[r2SCAN+rVV10] monoclinic Ta6S(001) deposited on hexagonal Ru(0001): ideal work of separation = 5.84 J/m^2, shortest interatomic distance across the interface = 2.49 Å, contact potential difference (CPD) = -1.41 eV
[r2SCAN+rVV10] Ce(111) on Sr-ended SrZrO3(010) (orthorhombic perovskite structure) (remark: this method failed a lab check: a work of adhesion's change between two substrates): ideal work of separation = 1.21 J/m^2, work of adhesion (capped at twice the metal surface energy) = 1.21 J/m^2, contact angle = 99.2 °